Computed values

Crystal & Space group & Theory & Result \\
\hline
ScPd$_{6}$Pb$_{2}$ & P$\bar{6}$2m, hexagonal & r²SCAN & crystallographic density D$_{x}$ 11.47 g/cm³; mean distance to the closest neighbouring atom 2.698 Å; a 7.629 Å; length of lattice vector c 3.154 Å; average nearest-neighbor distance at the 11-coordinate Pb site 2.923 Å \\
Y$_{2}$S$_{2}$Se & R$\bar{3}$m, rhombohedral & rev-vdW-DF2 & crystallographic density D$_{x}$ 4.068 g/cm³; mean distance to the closest neighbouring atom 2.702 Å; a 4.046 Å; length of lattice vector c 27.71 Å; average nearest-neighbor distance at the 6-coordinate Y site 2.816 Å \\